Simulation summary

At the HSE06 hybrid DFT level, Si on Ga's site with added H near the interface of amorphous Al2O3 on amorphous InGaZnO4 (2.1 Å into the amorphous InGaZnO4 from interface 1) (remark: one site in one model; includes a wider rearrangement of the stack; not checked against measurements) shows a H binding energy relative to interstitial H 4.7 Å into a-InGaZnO4, positive if bound, EF at the VBM of a-InGaZnO4 of 0.25 eV, a H binding energy relative to interstitial H 4.7 Å into a-InGaZnO4, positive if bound, EF at midgap of a-InGaZnO4 of 0.25 eV and a hydrogen binding energy with respect to interstitial H 4.7 Å into amorphous InGaZnO4 (positive = bound), Fermi level at the conduction-band minimum of amorphous InGaZnO4 of 0.25 eV.